Formula  Symmetry  Case  Method  V/N [Å3/atom]
monoclinic cadmium manganese zinc telluride CdMn2ZnTe4  Cm  -2% biaxial strain parallel to (001)  PBEsol  30.2